First-principles data

[r2SCAN] (100)-oriented BaGa₂Si₂ surface [Cmcm, orthorhombic], 8.5 Å thick film: E_vac − E_F = 3.31 eV
[GW (G0W0 from r2SCAN)] Pb8Mg2TeS5Se4 [Amm2]: calculated bandgap = 1.04 eV
[LDA] (010)-oriented Mg₂CdTe₃ surface [Cc, monoclinic], 6.8 Å thick film: ionisation energy = 5.85 eV
[HSEsol+SOC] Cu₂GeSSe₂ [Cmc2₁, orthorhombic]: m_e* = 0.13 m₀
[LDA] (10-10)-oriented LaCu₃Ge₂ surface [P6₃/mmc, hexagonal], 7.1 Å thick film (remark: doubtful: it includes the strain energy of another functional's geometry): surface formation energy = 1.54 J/m2
[PBEsol] Nb8V2Mo, (100) film, about 8 Å thick (on the ordered crystal's own axes), with W for the outermost V: average distance from each atom to its closest neighbor = 2.638 Å, thickness t measured between outermost atomic centres = 6.219 Å, d_NN between a substituted site and the rest of the film = 2.513 Å
[PBEsol] MoCu [P4/mmm]: DOS within ~0.4 eV of E_F = 0.661 states/eV per atom
[HSEsol] Sn3GeSe4 [Pm], Te substituting for Se (site 1 of 4), 1 in 16: calculated width of the largest electronic gap close to E_F = 0.956 eV, calculated energy gap between occupied and unoccupied states = 0.956 eV
[PET-OMat-S (machine-learned potential)] ordered ZnSe₀.₅Te₀.₅ [P3m1, trigonal], neutral tellurium-on-selenium antisite, 36 atoms per supercell, pure elements as reference: defect formation energy = 0.40 eV
[SCAN] Y2PtSi3 [P6/mmm], Zr substituting for Y (next to 12 Si), 1 in 8: DOS within ~0.4 eV of E_F = 0.284 states/eV per atom
[r2SCAN] (001)-oriented In₃Se₂S₂ surface [C2/m, monoclinic], 6.6 Å thick film: surface formation energy = 0.29 J/m2
[MS-PBEl] Mg₁₁YCu [C2/m, monoclinic], neutral copper-on-magnesium antisite (next to 1 Cu, 12 Mg and 1 Y), 52 atoms per supercell: DOS within ~0.4 eV of E_F = 0.486 states/eV per atom
[r2SCAN] Ta₄CoSi [P4/mcc, tetragonal], neutral missing tantalum atom, 24 atoms per supercell: mean radial displacement of the defect's first coordination shell (positive outward) = -0.100 Å, greatest distance moved by any host atom = 0.253 Å
[r2SCAN] orthorhombic cadmium orthostannate, nickel dopant on a tin site, sublattice concentration 1/4: substitutional energy = 3.47 eV
[PBEsol] TaAg2Pt2 [Cm]: calculated bandgap = 0.00 eV
[HISS] Ag₂CuSbTe₄ [I-42m, tetragonal]: calculated bandgap = 0.00 eV